Formula; Symmetry; Method; Remark; Mean distance from the Au site to its 12 nearest neighbours [Å]
AuCu3 intermetallic; P4/nmm; DFT-r2SCAN; doubtful: two programs disagree under PBEsol; 2.842
PtAg2Au2; Cm; DFT-r2SCAN; -; 2.881